Computed values

Hf3O8Zr (Pm) by rMS-RPBEl -> onset energy of strong light absorption (abs. coeff. 10/μm) 5.189 eV, R at 589 nm 17.34 %, index of refraction at 589 nm 2.427, imaginary part of the refractive index at 589 nm 0.000, index of refraction at 193 nm 3.231, imaginary part of the refractive index at 193 nm 0.965